DFT results

Compound	Symmetry	System	Functional	m_h* (harmonic average over directions) [m_e]	lab value
B3PSb2	P3m1	+2% biaxial strain in the (0001) plane	LDA	0.232	-
3C-SiC	-	+3% biaxial strain in the (111) plane, other dimensions held	PBEsol	0.493	unstrained SiC (3C, F-43m): hole mass = 0.45 m_e